Calculated properties

According to MS1, tetragonal NiAgRu2 (P4mm, no. 99) has a DOS within ~0.2 eV of E_F of 1.084 states/eV per atom and an avg. Fermi velocity v_F of 3.518 10⁵ m/s.

At the DFT-r2SCAN level, orthorhombic Al2GaScN4 (Pmm2, no. 25) shows a unit-cell parameter a of 3.197 Å, a unit cell dimension b of 6.410 Å, a lattice constant c of 4.539 Å, a density of 4.010 g/cm³, a mean NN distance of 1.933 Å and a shortest bond length from Al to its first coordination sphere of 1.907 Å.